Q: What does DFT-PBE give for Cl4MnNa2 [Pbam] (remark: doubtful)?
A: The m_e* is 2.90 m0.